DFT results

intermediate of the gas-phase silylation Rh(C2H4)2Cp + SiH4 → Rh(C2H4)2(SiH3) + CpH, on the singlet surface, with no reacting bonds present except the existing Rh–C and the new Rh–Si | ωB97X-D3(BJ) | Rh-C bond length (bond that breaks during the reaction) 2.18 angstrom | MBO(Rh–C) for the bond broken during the reaction 1.14 | H-Si bond length (bond that breaks during the reaction) 2.21 angstrom | MBO(H–Si) for the bond broken during the reaction 0.16 | Rh–Si distance (bond formed in the reaction) 2.29 angstrom | MBO(Rh–Si) for the bond formed during the reaction 0.92
gaseous Rh(CO)(N2)⁻, singlet, anion of: carbonyl(dinitrogen)rhodium | ωB97X-D3(BJ) | distance between the rhodium and carbon atoms 1.809 angstrom | central atom–ligand distance d(Rh–N) 1.919 angstrom | carbon–rhodium–nitrogen angle 143 °
the gas-phase silylation Rh(CH2CHCH2)3 + SiH2Cl2 → Rh(CH2CHCH2)2(SiHCl2) + CH3CHCH2 | ωB97X-D3(BJ) | internuclear separation of the reacting Rh–C bond in the first reactant 2.13 angstrom | Mayer bond index for the Rh-C bond that reacts in the first reactant 1.77 | q_Hirshfeld(Rh) in the first reactant 0.39 e | H–Si interatomic distance for the bond undergoing reaction in the second reactant 1.47 angstrom | Mayer bond order of the reacting H-Si bond in the second reactant 0.94
gas-phase ligand-exchange TS for Rh(CH2CHCH2)(CO)2 + SiH2Cl2 → RhCl(CO)2 + SiH2ClCH2CHCH2, step 2 of 2 on the singlet surface | ωB97X-D3(BJ) | Rh-C bond length (bond that breaks during the reaction) 2.32 angstrom | MBO(Rh–C) for the bond broken during the reaction 0.87 | Si-Cl bond length (bond that breaks during the reaction) 3.48 angstrom | MBO(Si–Cl) for the bond broken during the reaction 0.00 | Rh–Cl distance (bond formed in the reaction) 2.34 angstrom | MBO(Rh–Cl) for the bond formed during the reaction 0.85
gaseous Rh(CNMe)⁻, singlet, anion of: (methyl isocyanide)rhodium | ωB97X-D3(BJ) | central atom–ligand distance d(Rh–C) 1.719 angstrom
the transition state of the gas-phase protolysis Rh(CH2CHCH2)3 + (CH3)2NNH2 → Rh(CH3N(CH3)NH)(CH2CHCH2)2 + CH3CHCH2, singlet path | ωB97X-D3(BJ) | r(Rh–C) for the bond being broken 2.30 angstrom | bond order (Mayer) of the Rh–C bond undergoing cleavage 0.72 | r(H–N) for the bond being broken 1.40 angstrom | bond order (Mayer) of the H–N bond undergoing cleavage 0.32 | Rh-N distance (forming bond) 2.10 angstrom | Mayer bond index for the forming Rh-N bond 0.54
gas-phase formation of Rh(CH2CHCH2)2(HCOO) and CH3CHCH2 from Rh(CH2CHCH2)3 and HCOOH by protonolysis | ωB97X-D3(BJ) | internuclear separation of the reacting Rh–C bond in the first reactant 2.13 angstrom | Mayer bond index for the Rh-C bond that reacts in the first reactant 1.77 | q_Hirshfeld(Rh) in the first reactant 0.39 e | H–O interatomic distance for the bond undergoing reaction in the second reactant 0.97 angstrom | Mayer bond order of the reacting H-O bond in the second reactant 0.95
gaseous RhMe3⁺, doublet, cation of: trimethylrhodium | ωB97X-D3(BJ) | central atom–ligand distance d(Rh–C) 1.966 angstrom | angle subtended at Rh by two C atoms 107 °
the product complex of the gas-phase protolysis Rh(CH2CHCH2)(CO)2 + HCOOH → Rh(HCOO)(CO)2 + CH3CHCH2, singlet | ωB97X-D3(BJ) | Rh-C bond length (bond that breaks during the reaction) 2.25 angstrom | MBO(Rh–C) for the bond broken during the reaction 0.92 | H-O bond length (bond that breaks during the reaction) 5.74 angstrom | MBO(H–O) for the bond broken during the reaction 0.00 | Rh–O distance (bond formed in the reaction) 2.03 angstrom | MBO(Rh–O) for the bond formed during the reaction 0.47
transition state of the gas-phase silylation RhCp(CO)2 + SiH4 → Rh(SiH3)(CO)2 + CpH, step 2 of 2 on the singlet surface | ωB97X-D3(BJ) | Rh-C bond length (bond that breaks during the reaction) 2.32 angstrom | MBO(Rh–C) for the bond broken during the reaction 1.01 | H-Si bond length (bond that breaks during the reaction) 3.22 angstrom | MBO(H–Si) for the bond broken during the reaction 0.00 | Rh–Si distance (bond formed in the reaction) 2.37 angstrom | MBO(Rh–Si) for the bond formed during the reaction 0.82
gaseous Rh(C2H4)2(acac), acac: acetylacetonate | PBE0-D3(BJ) | Rh-C bond length (central atom to ligand) 2.101 angstrom | Rh-O bond length (central atom to ligand) 2.037 angstrom | intrinsic atomic orbital charge of the central Rh atom 0.70 e | q_Bader of the central Rh 0.72 e
intermediate in the gas-phase exchange of ligands between Rh(CH2CHCH2)(CO)2 and SiH2Cl2 to give RhCl(CO)2 and SiH2ClCH2CHCH2, on the singlet surface, with no reacting bonds present except the existing Rh–C and the new Rh–Cl | ωB97X-D3(BJ) | Rh-C bond length (bond that breaks during the reaction) 2.11 angstrom | MBO(Rh–C) for the bond broken during the reaction 1.51 | Si-Cl bond length (bond that breaks during the reaction) 2.74 angstrom | MBO(Si–Cl) for the bond broken during the reaction 0.18 | Rh–Cl distance (bond formed in the reaction) 2.38 angstrom | MBO(Rh–Cl) for the bond formed during the reaction 0.80